First-principles data

PBEsol gives P substituting for Se (site 1 of 3) in Cd4Se3Te (Pc) (1 in 12) an energy of substitution of 1.94 eV.
r2SCAN predicts that the Ta_Zr defect in ZrNi2Si2 (No. 139) (1 in 5) has an a of 3.709 angstrom, a unit-cell edge length c of 9.710 angstrom, a doped-site bond distance d_avg, averaged over the 16 nearest neighbours of 2.950 angstrom and a change in average atomic volume of -1.468 %.
r2SCAN gives a (010)-oriented surface of ScNiP (No. 62) (3.7 Å film) a specific surface energy of 1.99 J/m2.
Experiment gives TeI (C2/m) a band gap of 0.78 eV (β, single crystal, thermal gap from conductivity, electrical conductivity vs temperature). HSE06+D3(BJ) predicts that β-tellurium monoiodide has a calculated band gap of 1.35 eV.
HSE06 gives Tl2CdGeS4 (No. 121) an a of 7.888 angstrom, a unit-cell edge length c of 6.591 angstrom, a mass density of 5.847 g/cm³, an average nearest-neighbor distance of 2.539 angstrom and a minimum interatomic distance of 2.231 angstrom.
LDA gives the Sn_In defect in Ca2Zn2In (No. 127) (1 in 6) (remark: doubtful: it includes the strain energy of another functional's geometry) an energy of substitution of -0.23 eV.
HSE06 predicts that a (101) slab of BaCaAsF (about 8 Å thick (on the ordered crystal's own axes), with Pb for the outermost Ca) has an EA of 2.55 eV.
GW (G0W0 from HSE06) gives NaHS (sodium hydrogen sulfide) (No. 26) a median optical transition energy E_med of 10.54 eV.
PBEsol predicts that YSc2InN4 (No. 10) (remark: doubtful) has a static dielectric constant ε_0 of 53.1.
r2SCAN predicts that a (001)-oriented surface of Ti5VRh6 (No. 71) (18.1 Å film) has a density of states within about 0.2 eV of the Fermi energy of 0.729 states/eV per atom.
HSE06 gives the neutral Va_O defect (6-fold site) in Ba3LaSn2O9 (No. 164) (30-atom cell, from the pure elements) (remark: doubtful: it includes the strain energy of another functional's geometry) a formation energy E_f of -2.05 eV.
PBEsol predicts that NaSr3PbB3N6 (No. 166) has a transverse wave speed c_T in a polycrystalline solid of 2.961 km s⁻¹ and a Debye temperature from elastic wave velocities of 397.7 K.
r2SCAN+rVV10 gives the Pt_Ni defect in η-carbide-type Ti4Ni2O (1 in 8) a density of states within about 0.4 eV of the Fermi energy of 0.800 states/eV per atom, a spin polarization near the Fermi level of 15.61 %, a net μ_spin per cell of 6.929 μ_B and a largest atomic spin magnetic moment of 0.378 μ_B.
HSE06 gives the neutral Zn_Hg defect in Cd2HgZnS4 (No. 82) (32-atom cell, from the pure elements) (remark: doubtful: it includes the strain energy of another functional's geometry) a formation energy E_f of -1.38 eV.
HSE06 gives La5P4Sb (No. 12) a calculated band gap of 0.00 eV.
r2SCAN predicts that the Ba_Sr defect (9-fold site) in orthorhombic strontium digermanide (1 in 8) has an energy of substitution of 0.03 eV.
MACE-MPA-0 (machine-learned potential) gives RuIrO4 (No. 109) a Voigt–Reuss–Hill shear modulus of 82.09 GPa, an E_Hill of 221.8 GPa, a c11 of 408.2 GPa, a c12 of 93.94 GPa, a c13 of 203.8 GPa and a c33 of 457.4 GPa.
HSE06 gives the Pd_Au defect in CaMg2Au2 (No. 10) (1 in 12) an energy of substitution of -0.33 eV.
PBEsol gives a (100)-oriented surface of Cd5S3SeTe (No. 44) (4.3 Å film) an EA of 3.74 eV.
BLYP gives the Hg_In defect (next to 2 N) in In5NAs4 (No. 44) (1 in 15) (remark: doubtful: it includes the strain energy of another functional's geometry) an energy of substitution of 1.34 eV.
HISS gives a (110)-oriented surface of SrMg4 (No. 87) (5.1 Å film) a calculated band gap of 0.00 eV.
HSE06 gives BaCoAuP (No. 129) a net magnetic moment μ of 0.23 μ_B/atom.
HISS predicts that Ti6GeSi2 (P31m) has a density of states within about 0.4 eV of the Fermi energy of 0.405 states/eV per atom.
HSE06 predicts that the B_P defect (next to 3 Mo and 3 W) in TaW2MoP4 (No. 156) (1 in 16) has an energy of substitution of 0.73 eV.